Calculated properties

crystal, space group, method, result
Bi8Se3, R-3m, optB86b-vdW, ΔEf -0.17 eV per atom
Nb2PdS5, C2/m, r²SCAN, crystal density 4.87 g/cc; E_hull (compound itself excluded from the hull) 3 meV per atom; E_coh 4.98 eV per atom; electronic DOS g(EF) 0.26 per eV per atom